{"formula": "RbCO2N4", "sg": "P-1", "xc": "DFT-HSE06", "net magnetic moment μ [μ_B/atom]": 0.0}
{"formula": "Mg6GeO8", "sg": "Fm-3m", "xc": "DFT-HSE06", "net magnetic moment μ [μ_B/atom]": 0.0}
{"formula": "Pd2AcGe2", "sg": "I4/mmm", "xc": "DFT-PBEsol", "net magnetic moment μ [μ_B/atom]": 0.0}
{"formula": "ThCr2Si2-type Co2LaP2", "xc": "DFT-r2SCAN", "remark": "the magnetic order is undecided", "net magnetic moment μ [μ_B/atom]": 0.3, "experiment": "saturation moment per atom = 0.16 μB"}
{"formula": "Rh3Sc2Ge5", "sg": "C2/c", "xc": "DFT-PBEsol", "net magnetic moment μ [μ_B/atom]": 0.0}
{"formula": "PdKP", "sg": "P2_1/c", "xc": "DFT-r2SCAN", "net magnetic moment μ [μ_B/atom]": 0.0}
{"formula": "AgPt5P", "sg": "P4/mmm", "xc": "DFT-r2SCAN", "net magnetic moment μ [μ_B/atom]": 0.0}
{"formula": "Ni13Co3", "sg": "Amm2", "xc": "r2SCAN+rVV10", "net magnetic moment μ [μ_B/atom]": 0.9}